Computed values

* Ge1 O8 Si1 Sn2 (space group Cmmm), +4.5% isotropic strain within the (001) plane: GGA-PBE volume 11 Å^3/atom
* Al1 B7 N8 (space group Cmm2): PBE+D3(BJ) (remark: doubtful) me* 0.79 mₑ
* BaSrNiO3 (space group Imm2), at 3 GPa: GGA-PBEsol largest local magnetic moment (spin contribution) 0.107 μB
* indium gallium sulfide InGaS2, 2D form, biaxial in-plane strain ε = -1%: MACE-MPA-0 (machine-learned potential) (remark: without LO-TO splitting) highest optical phonon frequency at Γ 307 1/cm
* cesium indium iron fluoride CsIn2FeF10 (space group Pmma): PBE+U heat of formation -2.8 eV/atom
* intermetallic Fe6PtPd (space group P4/mmm): EAM (force field) (remark: without LO-TO splitting) highest optical phonon frequency at Γ 254 1/cm
* intermetallic Li2AuGa (space group F-43m), pressurized to 5 GPa: WC density of states within about 0.2 eV of the Fermi energy 0.282 states/eV per atom, average vF 10.69 10⁵ m/s
* Pb3CoTa2O9 (space group Cmm2): r²SCAN magnetic moment per atom 0.2 μ_B/atom
* Ir2CoNi5Si8 (space group Pm), +2% uniaxial strain along [010]: GFN1-xTB (tight binding) (remark: doubtful: it relaxed to a cell whose proportions differ from the given one's by over 8%) volume 14 Å^3/atom
* potassium bismuth zirconium oxide KBiZr2O6 (space group Pmm2): r²SCAN (remark: doubtful) hole effective mass (harmonic mean over directions) 1.841 mₑ
* tungsten carbide WC (space group Cmcm), -1.2% axial strain in the [100] direction: GGA-PBEsol calculated band gap 0.0 eV [lab value: unstrained WC (P-6m2): band gap = 0 eV (a metal, no gap)]
* magnesium zinc oxide Mg5ZnO6 (space group Cmmm), pressurized to 7.5 GPa: optB88-vdW volume 9 Å^3/atom
* tantalum niobium carbide TaNbC2 (space group Pmm2): GGA-PBEsol density of states within about 0.2 eV of the Fermi energy 0.808 states/eV per atom, average vF 3.543 10⁵ m/s, shear modulus (VRH average) 126.6 GPa, polycrystalline Young's modulus (Hill) 332.9 GPa, Poisson's ratio from the Hill-averaged bulk and shear moduli 0.315, polycrystalline P-wave velocity 6.550 km s⁻¹
* As3 In4 P1 (space group Pmm2): PET-MAD-S 1.6 (machine-learned potential) volume 28 Å^3/atom
* tungsten niobium carbide WNbC2 (space group P4/mmm): GGA-PBEsol Debye temperature (elastic) 629.3 K
* intermetallic NiPd (space group R-3m), in the unit cell of NiFe: GGA-PBEsol mean NN distance 2.391 angstrom, mean Pd-site bond distance (CN = 12) 2.529 angstrom